{"compound": "Sr2Na2CS", "space_group": "P-6, #174", "system": "neutral point defect V_Sr, supercell of 36 atoms", "method": "GGA-PBEsol", "mean outward relaxation of the nearest neighbours around the defect [Å]": -0.020, "maximum host-atom displacement Δr_max [Å]": 0.802}
{"compound": "SnIn3Au2", "space_group": "R3m, #160", "system": "neutral point defect Au_In (site 1 of 3), supercell of 24 atoms", "method": "GGA-PBEsol", "mean outward relaxation of the nearest neighbours around the defect [Å]": 0.041, "maximum host-atom displacement Δr_max [Å]": 0.102}
{"compound": "TiPt3", "space_group": "Cmmm", "system": "neutral Pt vacancy (site 1 of 2), under -0.5% of biaxial strain in the (110) plane, 32-atom cell", "method": "GGA-PBEsol", "mean outward relaxation of the nearest neighbours around the defect [Å]": -0.054, "maximum host-atom displacement Δr_max [Å]": 0.076}
{"compound": "Zn3Cd3S5Se", "space_group": "P3m1, #156", "system": "neutral point defect V_Zn (next to 3 S and 1 Se), supercell of 36 atoms", "method": "GGA-PBEsol", "mean outward relaxation of the nearest neighbours around the defect [Å]": 0.007, "maximum host-atom displacement Δr_max [Å]": 0.229}
{"compound": "SiGeO4", "space_group": "Cmmm, #65", "system": "neutral point defect V_O (next to 2 Ge and 1 Si), supercell of 24 atoms", "method": "GGA-PBE", "mean outward relaxation of the nearest neighbours around the defect [Å]": -0.067, "maximum host-atom displacement Δr_max [Å]": 0.163}
{"compound": "monoclinic HfO2", "system": "neutral point defect V_O (4-fold site), supercell of 24 atoms", "method": "GGA-PBE", "mean outward relaxation of the nearest neighbours around the defect [Å]": -0.004, "maximum host-atom displacement Δr_max [Å]": 0.056}
{"compound": "Mg2SSe", "space_group": "I-4m2", "system": "neutral S vacancy, 32-atom cell", "method": "GGA-PBE", "mean outward relaxation of the nearest neighbours around the defect [Å]": -0.130, "maximum host-atom displacement Δr_max [Å]": 0.300}
{"compound": "MnS", "space_group": "Cmc2_1, #36", "system": "neutral point defect V_S, supercell of 32 atoms", "method": "GGA-PBE", "mean outward relaxation of the nearest neighbours around the defect [Å]": -0.405, "maximum host-atom displacement Δr_max [Å]": 0.445}
{"compound": "NbHf2CN2", "space_group": "P3m1, #156", "system": "neutral point defect V_C, supercell of 24 atoms", "method": "r²SCAN", "mean outward relaxation of the nearest neighbours around the defect [Å]": 0.052, "maximum host-atom displacement Δr_max [Å]": 0.070}
{"compound": "stannite SnHgCu2Se4", "space_group": "I-42m, #121", "system": "neutral point defect V_Se, supercell of 32 atoms", "method": "GGA-PBEsol", "mean outward relaxation of the nearest neighbours around the defect [Å]": -0.414, "maximum host-atom displacement Δr_max [Å]": 2.278}
{"compound": "ZrN", "space_group": "I4/mmm, #139", "system": "neutral point defect V_N, -0.75% biaxial strain in the (001) plane, 32-atom supercell", "method": "GGA-PBE", "mean outward relaxation of the nearest neighbours around the defect [Å]": 0.040, "maximum host-atom displacement Δr_max [Å]": 0.053}
{"compound": "GaAl2N3", "space_group": "Cmc21", "system": "neutral N vacancy (site 2 of 3), 48-atom cell", "method": "GGA-PBEsol", "mean outward relaxation of the nearest neighbours around the defect [Å]": -0.054, "maximum host-atom displacement Δr_max [Å]": 0.129}
{"compound": "Cs3HF2", "space_group": "Immm", "system": "neutral Cs vacancy (site 2 of 2), 30-atom cell", "method": "GGA-PBEsol", "mean outward relaxation of the nearest neighbours around the defect [Å]": 0.278, "maximum host-atom displacement Δr_max [Å]": 0.342}
{"compound": "BiSb3Se3Te3", "space_group": "Cm", "system": "neutral Sb vacancy (site 1 of 3), 30-atom cell", "method": "PBE+D3(BJ)", "mean outward relaxation of the nearest neighbours around the defect [Å]": -0.024, "maximum host-atom displacement Δr_max [Å]": 0.123}
{"compound": "ZrHf3C2N2", "space_group": "Pm, #6", "system": "neutral point defect V_N (next to 4 Hf and 2 Zr), supercell of 32 atoms", "method": "GGA-PBEsol", "mean outward relaxation of the nearest neighbours around the defect [Å]": 0.061, "maximum host-atom displacement Δr_max [Å]": 0.080}
{"compound": "KHgAs", "space_group": "P63/mmc", "system": "neutral K vacancy, 24-atom cell", "method": "r²SCAN", "mean outward relaxation of the nearest neighbours around the defect [Å]": -0.021, "maximum host-atom displacement Δr_max [Å]": 0.114}
{"compound": "WZrN2", "space_group": "P-6m2, #187", "system": "neutral point defect V_W, supercell of 32 atoms", "method": "GGA-PBEsol", "mean outward relaxation of the nearest neighbours around the defect [Å]": 0.255, "maximum host-atom displacement Δr_max [Å]": 0.434}
{"compound": "ZnCd3Se2Te2", "space_group": "P3m1, #156", "system": "neutral point defect Cd_Se (next to 1 Cd and 3 Zn), supercell of 32 atoms", "method": "r²SCAN", "mean outward relaxation of the nearest neighbours around the defect [Å]": 0.148, "maximum host-atom displacement Δr_max [Å]": 0.183}
{"compound": "AlGa7Au4", "space_group": "Amm2, #38", "system": "neutral point defect Ga_Au (next to 8 Ga), supercell of 24 atoms", "method": "GGA-PBEsol", "mean outward relaxation of the nearest neighbours around the defect [Å]": 0.025, "maximum host-atom displacement Δr_max [Å]": 0.045}
{"compound": "CdPbTe2", "space_group": "R-3m, #166", "system": "neutral point defect Cd_Pb, supercell of 28 atoms", "method": "GGA-PBEsol", "mean outward relaxation of the nearest neighbours around the defect [Å]": -0.121, "maximum host-atom displacement Δr_max [Å]": 0.125}
{"compound": "NbTa3O10", "space_group": "Pm, #6", "system": "neutral point defect V_O (site 2 of 10), supercell of 28 atoms", "method": "GGA-PBE", "mean outward relaxation of the nearest neighbours around the defect [Å]": 0.072, "maximum host-atom displacement Δr_max [Å]": 0.287}
{"compound": "Al2GaAs2P", "space_group": "P3m1, #156", "system": "neutral point defect As_Al (next to 3 As and 1 P), supercell of 24 atoms", "method": "r²SCAN", "mean outward relaxation of the nearest neighbours around the defect [Å]": 0.139, "maximum host-atom displacement Δr_max [Å]": 0.194}
{"compound": "NiK2F4", "space_group": "I4/mmm, #139", "system": "neutral point defect V_F (2-fold site), supercell of 28 atoms", "method": "GGA-PBE", "mean outward relaxation of the nearest neighbours around the defect [Å]": -0.093, "maximum host-atom displacement Δr_max [Å]": 0.310}
{"compound": "GaAlAg2S4", "space_group": "I-4, #82", "system": "neutral point defect V_Ga, supercell of 32 atoms", "method": "r²SCAN", "mean outward relaxation of the nearest neighbours around the defect [Å]": -0.009, "maximum host-atom displacement Δr_max [Å]": 0.267}